Simulation summary

r2SCAN+rVV10 gives Ag2 Cu1 Sb1 Se4 (I-42m) a net moment of 0.00 μB per atom.
r2SCAN gives manganese gallium oxide (MnGaO3) (Ibca) a net moment of 0.00 μB per atom.
r2SCAN predicts that hafnium tantalum tungsten carbide (HfTaWC3) (P63mc) has a net moment of 0.00 μB per atom.
r2SCAN predicts that the (0001) surface of ScRe3N6 (P6322) has a surface energy of 1.73 J/m².
r2SCAN+rVV10 gives Ge24 Mo1 Na1 Sn6 Te32 (R3m) a net moment of 0.00 μB per atom.
r2SCAN gives the Hf-Sn compound HfSn2 (Fddd) a density of 9.19 g/cm³, an energy above competing phases of 98 meV/atom, a cohesive energy of 4.46 eV/atom and a states at Fermi level of 0.58 per eV per atom.
r2SCAN+rVV10 gives Ag1 Bi1 P2 S6 (100) (P21) an ionization potential of 6.16 eV.
r2SCAN+rVV10 gives Ga1 Ge1 N3 Zn1 (100) (Cc) (remark: may be polar) a surface energy of 2.31 J/m².
r2SCAN+rVV10, against HSE06's band edges gives the point defect P_S in H2 S3 Si2 (Pnma) a defect's donor level, below the conduction-band bottom of 2.67 eV, a defect's acceptor level, above the valence-band top of 2.36 eV, a defect's deepest level, from the nearer band edge of 2.17 eV, a peak energy of the acceptor's emission of 1.93 eV and a defect's classical barrier to capture of 2.19 eV.
r2SCAN+DMFT at 1200 K with a fixed double counting, paramagnetic gives TiV2Tc2 (R-3m) (double counting: fixed, kelvin: 1200) a paramagnet's gap by DMFT of 0.0 eV and a mass enhancement by DMFT of 1.15.
r2SCAN gives hafnium ruthenium arsenide (Hf4Ru7As6) (Im-3m) a bulk modulus of 212 GPa.
r2SCAN predicts that RhGeO4 (Cmmm) has a largest atomic moment of 0.41 μB, a magnetisation of 0.00 T, a size of the spin polarisation at Fermi level of 0.00 % and a lead of parallel spins over the best other order of -5 meV per magnetic atom.
r2SCAN gives WPt3 (Pmmn) a volume of 15.2 Å³ per atom.
HSE06 gives NaBaH3 (Pnma) a calculated least direct gap of 3.55 eV.
the study of a defect (r2SCAN, against HSE06's band edges, with one trapped carrier's self-interaction removed) gives the point defect Be_Al in Al10 Ca2 Ga4 O32 Sr10 Te1 (I-4) a dopant's formation energy in mid-gap of 0.34 eV.
HSE06 gives As12 Ba5 K2 Mg4 Mn8 (P-3m1) a calculated band gap of 0.00 eV.
r2SCAN gives tungsten molybdenum germanide (W3MoGe) (P4/nmm) a net moment of 0.00 μB per atom.
RPA, on RPBE's structures predicts that the (110) surface of BiNiSe (Pmn21) (sites: 1) has an adsorption energy of OH in the RPA of 0.67 eV.
r2SCAN+rVV10 gives Li2CaPr2B3ON3Te4 (C2) a volume of 20.9 Å³ per atom.
r2SCAN predicts that TaFeRuAl (F-43m) has a volume of 13.6 Å³ per atom.
r2SCAN predicts that O40 Sb1 Ta1 Ti12 Zr6 (P2) has a volume of 10.8 Å³ per atom.
r2SCAN gives iridium copper boride (Ir2CuB2) (P-3m1) (slab: large) (remark: −0.45 eV on another face) an adsorption energy of H2O by r2SCAN of -1.04 eV.
LDA predicts that LaCo3Al3 (P4/nmm) (compare: mixture) has a volume in LDA of 14.38 Å³ per atom, a formation energy in LDA of -0.534 eV per atom and a largest moment on an atom in LDA of 0.00 μB.
r2SCAN predicts that the (21-31) surface of Zr3Ir3SiB2 (P-62m) has a surface energy of 2.39 J/m².